Simulation summary

Calculations on wurtzite Al₀.₇₅Sc₀.₂₅N doped with 4.17% Gd on the cation sites (fully relaxed Al₃₄Sc₁₂Gd₂N₄₈ supercell, one special quasi-random structure) with r²SCAN+rVV10 yield a mean Bader charge of Al of 2.49 e, a mean Bader charge of Sc of 1.88 e, a mean Bader charge of Gd of 1.87 e and a mean Bader charge of N of -2.31 e. Calculations on the Langmuir–Hinshelwood step AlI₂* + Ti(N(CH₃)₂)2Cl₂* → AlClI₂* + Ti(N(CH₃)₂)2Cl* on the Al-terminated Al₃Ti(110) facet with optB88-vdW//rev-vdW-DF2 (remark: the same calculation in rev-vdW-DF2 missed its lab check; further bonds break past the saddle) yield an activation barrier from the separately adsorbed reactants of 0.53 eV. With RPBE//rev-vdW-DF2, we obtain for the NCHO/Cu(111) adsorption system (remark: the same calculation in rev-vdW-DF2 missed its lab check) a formation energy (against NH3(g), CH4(g), H2O(g) and H2(g)) of 3.41 eV. With r²SCAN+rVV10, we obtain for Hf₀.₅Zr₀.₅O₂ in the tetragonal P42/nmc structure with Be replacing 6.25% of the cations, charge-balanced by vacancies on 3.12% of the O sites (fully relaxed Hf₁₅Zr₁₅Be₂O₆₂ supercell, one special quasi-random structure) (remark: not checked against measurements) a Hill bulk modulus of 144 GPa and a Hill shear modulus of 35 GPa.